Relaxed structures from a DFT study of one Mg atom on free-standing monolayer 1H-MoSe2 with a vacancy of one Mo and three of its Se neighbours (cut from the upper face)

They can include metastable forms and reference structures, such as a clean host or a free molecule. Learned potentials proposed many of the starting structures, and made any amorphous part.

A slab (MgMo26Se51), relaxed in r2SCAN+rVV10:
78
Lattice="14.8664 8.5831 0 -14.8664 8.5831 0 0 0 17" pbc="T T F"
Se -0.01 13.309 6.72
Se -13.159 7.639 6.79
Se 13.139 7.638 6.788
Se -9.85 7.652 6.792
Se 9.83 7.652 6.791
Se -3.371 13.28 6.754
Se 3.351 13.28 6.754
Se -3.224 1.977 6.859
Se 3.205 1.977 6.859
Se -8.234 4.762 6.862
Se -4.933 4.78 6.895
Se -1.608 4.765 6.919
Se 1.588 4.766 6.919
Se 4.914 4.781 6.895
Se 8.214 4.761 6.862
Se -6.591 7.631 6.888
Se -3.293 7.627 6.921
Se 3.274 7.627 6.921
Se 6.571 7.631 6.888
Se -8.29 10.5 6.877
Se -4.973 10.468 6.881
Se -1.654 10.474 6.887
Se 1.634 10.475 6.887
Se 4.954 10.469 6.881
Se 8.271 10.501 6.877
Se -0.01 7.617 6.951
Mg -0.011 0.691 7.608
Mo -1.728 14.278 8.3
Mo 1.708 14.277 8.3
Mo -11.512 8.561 8.383
Mo 11.493 8.56 8.383
Mo -4.939 2.863 8.533
Mo 4.92 2.864 8.533
Mo -9.935 5.738 8.467
Mo -6.603 5.724 8.541
Mo 6.584 5.724 8.541
Mo 9.915 5.737 8.467
Mo -8.27 8.577 8.527
Mo 8.25 8.577 8.527
Mo -6.622 11.442 8.527
Mo 6.603 11.441 8.526
Mo -3.319 11.463 8.516
Mo -0.01 11.497 8.501
Mo 3.3 11.463 8.516
Mo -1.631 2.908 8.598
Mo 1.613 2.907 8.598
Mo -3.291 5.719 8.577
Mo -0.01 5.702 8.615
Mo 3.272 5.719 8.577
Mo -4.96 8.585 8.562
Mo -1.661 8.601 8.582
Mo 1.641 8.601 8.582
Mo 4.941 8.585 8.561
Se -0.009 1.58 10.008
Se -0.01 13.609 10.024
Se -9.983 7.615 10.139
Se 9.963 7.614 10.138
Se -3.262 13.438 10.108
Se 3.242 13.438 10.108
Se -4.962 4.751 10.207
Se 4.943 4.751 10.207
Se 8.279 4.784 10.16
Se -6.631 7.63 10.204
Se -3.316 7.64 10.234
Se 3.296 7.64 10.233
Se 6.611 7.63 10.204
Se -0.01 7.651 10.248
Se -11.598 10.375 10.161
Se 11.579 10.374 10.161
Se -8.283 10.493 10.182
Se -4.959 10.517 10.194
Se 4.94 10.517 10.194
Se 8.263 10.492 10.182
Se -1.649 10.563 10.189
Se 1.629 10.563 10.189
Se 6.568 13.367 10.16
Se -1.67 4.739 10.28
Se 1.65 4.739 10.28

A slab (MgMo26Se51), relaxed in r2SCAN+rVV10:
78
Lattice="14.8664 8.5831 0 -14.8664 8.5831 0 0 0 17" pbc="T T F"
Se -9.881 7.652 6.804
Se 9.878 7.652 6.803
Se -3.308 13.34 6.774
Se -0.001 13.336 6.757
Se 3.307 13.339 6.774
Se -3.224 1.958 6.876
Se 3.222 1.957 6.876
Se -1.607 4.727 6.898
Se 1.605 4.727 6.897
Se -8.246 4.763 6.853
Se -4.941 4.761 6.879
Se 4.939 4.761 6.878
Se 8.244 4.763 6.853
Se -6.596 7.629 6.87
Se -3.289 7.62 6.889
Se -0.001 7.604 6.917
Se 3.287 7.619 6.889
Se 6.595 7.629 6.87
Se -8.274 10.488 6.864
Se -4.955 10.48 6.859
Se -1.642 10.484 6.876
Se 1.64 10.484 6.876
Se 4.953 10.48 6.859
Se 8.272 10.489 6.864
Se -13.302 7.783 6.956
Se 13.3 7.785 6.954
Mo -11.522 8.539 8.426
Mo 11.52 8.538 8.425
Mo -1.661 14.307 8.383
Mo 1.659 14.305 8.383
Mo -9.937 5.737 8.471
Mo -6.603 5.721 8.523
Mo -3.288 5.707 8.543
Mo 3.286 5.707 8.543
Mo 6.601 5.721 8.523
Mo 9.934 5.737 8.471
Mo -8.267 8.576 8.522
Mo -4.952 8.583 8.533
Mo 4.951 8.583 8.533
Mo 8.265 8.576 8.522
Mo -9.919 11.429 8.528
Mo -6.609 11.437 8.512
Mo 6.607 11.437 8.512
Mo 9.916 11.429 8.528
Mo -3.304 11.466 8.501
Mo -0.001 11.493 8.509
Mo 3.303 11.466 8.502
Mo -1.645 2.885 8.609
Mo 1.643 2.885 8.608
Mo -0.001 5.682 8.576
Mo -1.651 8.589 8.551
Mo 1.649 8.589 8.551
Mg -0.003 16.602 9.071
Se -0.001 1.725 10.096
Se -6.578 13.359 10.149
Se -3.256 13.428 10.119
Se 3.254 13.427 10.119
Se 6.576 13.359 10.149
Se -0.001 13.544 10.122
Se -4.96 4.75 10.186
Se -1.678 4.744 10.243
Se 1.676 4.744 10.243
Se 4.958 4.749 10.185
Se -9.959 7.598 10.156
Se -6.615 7.628 10.184
Se -3.308 7.631 10.199
Se -0.001 7.632 10.212
Se 3.306 7.63 10.198
Se 6.613 7.627 10.184
Se 9.957 7.598 10.156
Se -11.574 10.375 10.173
Se 11.571 10.374 10.173
Se -8.258 10.486 10.18
Se -4.945 10.511 10.173
Se -1.647 10.539 10.175
Se 1.646 10.539 10.175
Se 4.943 10.51 10.173
Se 8.256 10.486 10.18

A slab (MgMo26Se51), relaxed in r2SCAN+rVV10:
78
Lattice="14.8664 8.5831 0 -14.8664 8.5831 0 0 0 17" pbc="T T F"
Se -1.682 16.189 6.741
Se 1.68 16.189 6.74
Se -3.322 1.924 6.792
Se 3.32 1.924 6.792
Se -1.681 4.869 6.818
Se 1.679 4.869 6.818
Se -9.837 7.61 6.808
Se 9.835 7.611 6.808
Se -3.321 13.312 6.834
Se -0.001 13.308 6.823
Se 3.319 13.311 6.834
Se -8.231 4.753 6.925
Se -4.952 4.772 6.932
Se 4.95 4.771 6.932
Se 8.229 4.753 6.925
Se -6.595 7.632 6.942
Se 6.593 7.631 6.942
Se -3.316 7.668 6.947
Se -0.001 7.68 6.941
Se 3.314 7.668 6.947
Se -8.275 10.498 6.925
Se -4.973 10.489 6.944
Se -1.652 10.504 6.941
Se 1.65 10.503 6.941
Se 4.971 10.489 6.944
Se 8.273 10.498 6.925
Se -0.001 1.804 7.091
Mo -11.548 8.51 8.34
Mo 11.545 8.511 8.34
Mo -1.657 2.982 8.396
Mo 1.655 2.982 8.395
Mo -1.67 14.311 8.418
Mo 1.668 14.311 8.417
Mo -0.001 5.714 8.539
Mo 9.934 5.734 8.52
Mo 4.931 14.317 8.519
Mo -4.906 2.837 8.553
Mo 4.903 2.837 8.553
Mo -6.599 5.722 8.594
Mo -3.289 5.737 8.58
Mo 3.286 5.737 8.58
Mo 6.597 5.722 8.594
Mo -8.289 8.576 8.567
Mo -4.967 8.596 8.614
Mo -1.66 8.608 8.604
Mo 1.658 8.608 8.604
Mo 4.965 8.596 8.614
Mo 8.286 8.577 8.568
Mo -6.628 11.441 8.594
Mo 6.626 11.441 8.594
Mo -3.313 11.469 8.58
Mo -0.001 11.488 8.577
Mo 3.311 11.469 8.58
Mg -0.001 16.757 8.679
Se -11.795 10.342 10.093
Se 11.793 10.343 10.094
Se -0.001 13.556 10.15
Se -4.924 4.734 10.229
Se -1.619 4.725 10.199
Se 1.617 4.724 10.199
Se 4.922 4.734 10.229
Se -8.29 4.79 10.221
Se 8.288 4.79 10.222
Se -10.035 7.633 10.157
Se -0.001 7.616 10.232
Se 10.032 7.633 10.157
Se -8.321 10.482 10.229
Se -1.649 10.541 10.248
Se 1.648 10.541 10.248
Se 8.318 10.482 10.229
Se -3.249 13.447 10.177
Se 3.248 13.447 10.177
Se -6.642 7.634 10.251
Se -3.306 7.632 10.26
Se 3.304 7.631 10.26
Se 6.64 7.634 10.251
Se -4.961 10.52 10.258
Se 4.958 10.52 10.258

A slab (MgMo26Se51), relaxed in r2SCAN+rVV10:
78
Lattice="14.8664 8.5831 0 -14.8664 8.5831 0 0 0 17" pbc="T T F"
Mg -0.009 15.543 6.009
Se -9.849 7.666 7.546
Se -3.349 13.332 7.536
Se 3.342 13.331 7.527
Se -0.005 13.365 7.494
Se -3.28 1.971 7.602
Se 3.265 1.982 7.612
Se -8.235 4.78 7.616
Se -4.942 4.79 7.64
Se 4.94 4.801 7.646
Se 8.238 4.791 7.632
Se -6.579 7.648 7.631
Se 6.584 7.652 7.642
Se 9.875 7.682 7.581
Se -8.264 10.518 7.634
Se -4.959 10.491 7.633
Se -1.651 10.485 7.644
Se 1.641 10.486 7.643
Se 4.95 10.492 7.632
Se 8.257 10.512 7.637
Se -1.617 4.735 7.66
Se 1.62 4.742 7.664
Se -3.285 7.634 7.653
Se -0.001 7.607 7.684
Se 3.285 7.639 7.659
Se -13.315 7.817 7.848
Se 13.372 7.829 7.979
Mo -1.736 14.292 9.131
Mo 1.732 14.317 9.11
Mo -9.92 5.762 9.226
Mo 9.927 5.765 9.249
Mo -11.45 8.599 9.185
Mo 11.477 8.635 9.22
Mo -1.679 2.835 9.321
Mo -4.952 2.879 9.292
Mo 1.647 2.864 9.34
Mo 4.945 2.888 9.288
Mo -6.598 5.743 9.288
Mo -3.291 5.726 9.305
Mo 0 5.683 9.335
Mo 3.289 5.734 9.313
Mo 6.595 5.749 9.299
Mo -8.248 8.59 9.277
Mo -4.943 8.595 9.303
Mo -1.651 8.596 9.318
Mo 1.647 8.599 9.32
Mo 4.941 8.602 9.309
Mo 8.247 8.597 9.293
Mo -6.604 11.461 9.285
Mo -3.311 11.476 9.277
Mo -0.003 11.499 9.262
Mo 3.3 11.481 9.272
Mo 6.599 11.462 9.282
Se 0.004 1.391 10.294
Se 0.009 13.595 10.813
Se -8.286 4.803 10.914
Se 8.281 4.801 10.925
Se -9.936 7.626 10.92
Se 9.935 7.64 10.932
Se -11.577 10.407 10.932
Se -8.263 10.508 10.937
Se -4.947 10.519 10.947
Se 4.936 10.531 10.946
Se 8.251 10.516 10.944
Se -1.637 10.553 10.937
Se 1.632 10.558 10.937
Se -3.276 13.429 10.904
Se 3.271 13.454 10.885
Se -1.67 4.699 10.976
Se 1.664 4.716 10.991
Se -4.959 4.779 10.952
Se 4.953 4.777 10.96
Se -6.61 7.647 10.951
Se -3.299 7.637 10.972
Se -0.003 7.627 10.977
Se 3.296 7.647 10.977
Se 6.602 7.652 10.962
Se 11.567 10.436 10.966
